Simulation summary

AlP (F-43m) with Mg on 6.25% of the Al sites (1.5×10²¹ cm⁻³), periodic array of neutral dopants, at the undoped r2SCAN lattice / r2SCAN (remark: not checked against measurements) / mean linear lattice strain if the cell were freed: 0.357 % / linear lattice strain per dopant density: 2.35 Å³ / calculated change in the band gap from the dopants' lattice strain alone: 0.019 eV
InSb (F-43m) with Te on 6.25% of the Sb sites (9.0×10²⁰ cm⁻³), periodic array of neutral dopants, at the undoped r2SCAN+rVV10 lattice / r2SCAN (remark: not checked against measurements; rough, as the carriers share unlike valleys) / mean linear lattice strain if the cell were freed: 0.411 % / linear lattice strain per dopant density: 4.56 Å³ / calculated change in the band gap from the dopants' lattice strain alone: -0.075 eV
AlAs (F-43m) with S replacing 3.12% of the As atoms (6.8×10²⁰ cm⁻³), periodic dopants in the neutral charge state, lattice vectors of the r2SCAN-relaxed undoped host / r2SCAN (remark: not checked against measurements) / mean linear lattice strain if the cell were freed: -0.185 % / linear lattice strain per dopant density: -2.71 Å³ / calculated change in the band gap from the dopants' lattice strain alone: -0.008 eV
AlAs (F-43m) with Ge on 3.12% of the As sites (6.8×10²⁰ cm⁻³), periodic array of neutral dopants, at the undoped r2SCAN lattice / r2SCAN (remark: not checked against measurements) / mean linear lattice strain if the cell were freed: 0.068 % / linear lattice strain per dopant density: 1.00 Å³ / calculated change in the band gap from the dopants' lattice strain alone: 0.003 eV